Simulation summary

Compound	Symmetry	Case	Method	Remark	Principal ¹⁴N hyperfine value (smallest in size) [MHz]	Principal ¹⁴N hyperfine value (middle in size) [MHz]	Principal ¹⁴N hyperfine value (largest in size) [MHz]	Core-polarization part of the isotropic ¹⁴N hyperfine coupling [MHz]
BN	F-43m	O dopant on a N site, charge 0, spin 1/2, about Td symmetry, nucleus: N with 4 B at 1.56 to 1.57 Å, 2.98 Å from the atom with the most spin, mean of 6 alike	DFT-HSE06	this charge is never the stable one; may not be the lowest state of this charge; not fully relaxed; the cell is far too small for this state	14.6	14.6	14.6	0.38
hafnon (HfSiO$_4$)	-	N dopant on an O site, charge +3, spin 1, about C1 symmetry, nucleus: N with 1 O at 1.29 Å and 2 Hf at 2.52 to 2.89 Å, part of the defect and with the most spin	DFT-HSE06	this charge is never the stable one; a lower, rearranged state exists	-13.4	49.9	54.4	-41.9
monoclinic HfO$_2$	-	N-N pair ($\mathrm{N_{O}}$–$\mathrm{N_{O}}$), charge -1, spin 1/2, on the O site with 4 Hf at a mean 2.20 Å and the O site with 4 Hf at a mean 2.20 Å, about Ci symmetry, nucleus: N with 4 Hf at 2.11 to 2.25 Å, part of the defect and with the most spin, mean of 2 alike	DFT-HSE06	this charge is never the stable one	-1.45	-1.77	60.2	-20.9
Si$_2$N$_2$O	Cmc2$_1$	Fe dopant on a Si site, charge -2, spin 2, about C1 symmetry, nucleus: N with 2 Si at 1.64 Å and 1 Fe at 1.98 Å, 1.98 Å from the atom with the most spin	DFT-HSE06	-	1.20	2.25	3.45	-0.44
beta-Si3N4	P63/m	Si on N's site next to interstitial O, charge 0, spin 1/2, on the N site with 3 Si at a mean 1.74 Å, about C1 symmetry, nucleus: N with 3 Si at 1.69 to 1.75 Å, 2.9 Å from the atom with the most spin	DFT-HSE06	this charge is never the stable one	7.60	7.75	14.0	-1.81
w-AlN	-	N-on-Al antisite defect, charge -3, spin 1/2, about C1 symmetry, nucleus: N with 4 Al at 1.80 to 2.10 Å, 2.83 Å from the atom with the most spin	DFT-HSE06	-	3.06	3.07	6.16	-0.86
α-Al$_2$O$_3$	R-3c	C-N pair ($\mathrm{C_{O}}$–$\mathrm{N_{O}}$), charge 0, spin 1/2, about C1 symmetry, nucleus: N with 1 C at 1.54 Å and 3 Al at 1.84 to 1.95 Å, part of the defect, 1.54 Å from the atom with the most spin	DFT-HSE06	-	-3.67	-4.30	10.6	-3.87
wurtzite GaN	P63mc	interstitial N next to interstitial N, charge +1, spin 1/2, about C1 symmetry, nucleus: N with 2 N at 1.34 to 1.40 Å and 1 Ga at 1.87 Å, part of the defect and with the most spin, mean of 2 alike	DFT-HSE06	-	1.15	1.77	70.8	-22.6